GGA-PBEsol predicts that the (11-20) surface of AgIn (P3m1) (7.8 Å film) has a work function of 4.03 eV.